Simulation summary

Compound, Case, Theory, Remark, Result
an isolated pair of neutral Nb and Hf atoms, lowest electronic state found, scalar-relativistic r2SCAN, -, ε_HOMO(R = 0.35 Å) -3.73 eV; ε_HOMO(R = 0.4 Å) -2.77 eV; ε_HOMO(R = 0.45 Å) -4.18 eV; ε_HOMO(R = 0.5 Å) -4.96 eV; ε_HOMO(R = 0.6 Å) -4.77 eV; ε_HOMO(R = 0.7 Å) -4.94 eV
single gas-phase pair of neutral Cu and Lu atoms, "collision treated classically, repulsive wall only, lowest state found, as a function of relative translational energy", scalar-relativistic LDA, not checked against measurements, momentum transfer cross-section σmt at a collision energy of 100 eV 4.05 Å²; momentum transfer cross-section σmt at a collision energy of 300 eV 2.64 Å²; momentum transfer cross-section σmt at a collision energy of 1000 eV 1.55 Å²; momentum transfer cross-section σmt at a collision energy of 3000 eV 0.873 Å²
gas-phase dissociative electron attachment e⁻ + GaMeCl → GaCl⁻ + CH3, -, ωB97M-V//ωB97X-D3(BJ), not checked against measurements, thermodynamic threshold energy at 0 K 0.65 eV
amorphous InGaZnO4 with a low mass density of 4.75 g cm⁻³, "Ga atom (bonded to 4 O; 3.39 Å from the defect) at interstitial H (charge +1; as a hydroxyl; nearest metals Zn at 2.4 Å, Ga at 2.5 Å, Ga at 2.6 Å, In at 2.8 Å and In at 3.0 Å)", HSE06 on r2SCAN geometries, such values missed their lab check; a learned potential made the glass; includes a lasting rearrangement of the glass, ⁷¹Ga quadrupolar coupling constant C_Q 14.5 MHz
amorphous ternary oxide containing indium and gallium in a mole ratio of 1 to 5, "O atom (of a hydroxyl; neighbours Ga at 1.94 Å (which has 5 O), In at 2.18 Å (5 O); H at 0.965 Å; 0.96 Å from the defect) at interstitial H (charge -1; as a hydroxyl; nearest metals Ga at 2.4 Å, Ga at 2.7 Å, In at 2.7 Å, Ga at 2.9 Å and Ga at 3.6 Å)", HSE06 on r2SCAN geometries, "such values missed their lab check; a learned potential made the glass; metals trap two of the electrons, and in HSE06 such forms are almost never as stable as charge +1; includes a lasting rearrangement of the glass", oxygen-17 quadrupolar coupling C_Q -6.83 MHz; asymmetry parameter η of the electric field gradient tensor 0.89
reaction Ta((CH3)3CN)(N(CH3)2)3* → Ta((CH3)3CN)(N(CH3)2)2* + N(CH3)2* on N-terminated ε-TaN(10-11), -, r2SCAN+rVV10//rev-vdW-DF2, this method puts whole depositions too far uphill, reaction energy at infinite separation of the adsorbed species -2.07 eV
single gas-phase pair of neutral Mn and Tl atoms, "lowest electronic state found, relative to the separated-atom limit", scalar-relativistic LDA, "not checked against measurements; lacks spin-orbit coupling, which matters here", potential energy of interaction with the atoms 1.6 Å apart 13.92 eV; potential energy of interaction with the atoms 1.8 Å apart 4.871 eV; potential energy of interaction with the atoms 2 Å apart 1.063 eV; potential energy of interaction with the atoms 2.2 Å apart -0.518 eV; potential energy of interaction with the atoms 2.4 Å apart -1.305 eV; potential energy of interaction with the atoms 2.6 Å apart -1.563 eV
the gas-phase ion-pair formation e⁻ + SiCl2(OH)2 → SiCl(OH)2⁺ + Cl⁻ + e⁻, -, r2SCAN-D4//ωB97X-D3(BJ), not checked against measurements, thermodynamic threshold energy at 0 K 8.50 eV